Simulation summary

compound & symmetry & system & theory & remark & result \\
\hline
PdNi5 & P2/m & (001) surface, 6.1 Å film & PBEsol & - & surface energy σ 2.40 J m-2 \\
orthorhombic BiGaNi2 & Pmn21, no. 31 & - & PBE & - & formation energy -0.12 eV/atom \\
HfSn3Se8 & P-3m1 & - & SevenNet-l3i5+D3(BJ) (machine-learned potential) & - & volume 25.8 Å³/atom \\
(11-20) rhombohedral CdSiN2 surface & R3m, no. 160 & 6.3 Å thick film & WC & doubtful: it includes the strain energy of another functional's geometry & surface energy σ 0.71 J m-2 \\